MoVS2Se2 [P-6m2], neutral V-on-Mo antisite, 24-atom cell, from the pure elements; PET-OMat-S (machine-learned potential) (remark: doubtful: it includes the strain energy of another functional's geometry); formation energy -0.06 eV
Mo2Si [I4/mcm], neutral Si vacancy, 24-atom cell, Si-rich; DFT-r2SCAN; formation energy 2.67 eV
Zr6NO [R-3], neutral Zr vacancy, 32-atom cell, from the pure elements; r²SCAN+rVV10; formation energy 3.65 eV
BaPtAl₆ [P4/mmm, tetragonal], neutral vacant barium site (VBa), 32-atom cell, from the pure elements; MS1 (remark: doubtful: it includes the strain energy of another functional's geometry); formation energy 3.01 eV
AgIn₂Sn₂ [I4mm, tetragonal], neutral vacant indium site (VIn) (next to 4 Ag, 4 In and 4 Sn), 25-atom cell, from the pure elements; GAM (remark: doubtful: it includes the strain energy of another functional's geometry); formation energy 0.85 eV
iodine (I) [P2/c, monoclinic], neutral hydrogen at an interstitial site (Hᵢ), 32-atom cell, from the pure elements; MS1 (remark: doubtful: it includes the strain energy of another functional's geometry); formation energy 0.96 eV
CaLa2Cu4Si4 [Immm], neutral Cu-on-Si antisite (3-fold site), 33-atom cell, from the pure elements; N12 (remark: doubtful: it includes the strain energy of another functional's geometry); formation energy 1.45 eV
CaRh₃Sn₂ [P6mm, hexagonal], neutral vacant rhodium site (VRh), 36-atom cell, from the pure elements; DFT-r2SCAN; formation energy 1.16 eV
ordered PbS₀.₇₅Te₀.₂₅ [Cm, monoclinic], neutral vacant sulfur site (VS) (4-fold site), 32-atom cell, from the pure elements; DFT-HSE06 (remark: doubtful: it includes the strain energy of another functional's geometry); formation energy 2.13 eV
Pt₄S₂Se₃Te₃ [Pm, monoclinic], neutral selenium-on-tellurium antisite (SeTe) (site 3 of 3), 24-atom cell, from the pure elements; DFT-HSE06 (remark: doubtful: it includes the strain energy of another functional's geometry); formation energy -0.05 eV
Ni₂AuCu [I4̄m2, tetragonal], neutral vacant nickel site (VNi) (site 1 of 2), 32-atom cell, from the pure elements; DFT-PBEsol; formation energy 0.86 eV
Cd₇ZnSeTe₇ [R3m, rhombohedral], neutral vacant cadmium site (VCd) (site 3 of 7), 48-atom cell, from the pure elements; SevenNet-l3i5 (machine-learned potential); formation energy 1.43 eV